Calculated properties

Formula; System; Theory; Remark; Result
near-interfacial H_i defect in an a-Al2O3/a-InGaZn4O7 stack; d = 1.7 Å from interface 2 into a-InGaZn4O7, bonding: 1 O (q = +1), 2 Zn (q = -1); hybrid DFT (HSE06); "one site in one model; one charge is only metastable; the glass itself may hold the carrier; its depth differs with its charge; this method missed its lab check"; "transition level above valence band of amorphous InGaZn4O7 (+1/-1) 3.40 eV; transition level below conduction band of amorphous InGaZn4O7 (+1/-1) -0.93 eV; transition level above valence band of amorphous Al2O3 (+1/-1) 3.55 eV; transition level below conduction band of amorphous Al2O3 (+1/-1) 1.88 eV"
O-vacancy defect near the interface of an amorphous HfO2 film on amorphous InGaZn4O7; 0.9 Å from interface 2 in a-InGaZn4O7, coordinated by 1 Hf, 1 In and 2 Zn; TASK; "one site in one model; the same calculation in HSE06 missed its lab check"; transition level above valence band of amorphous InGaZn4O7 (+1/0) 1.03 eV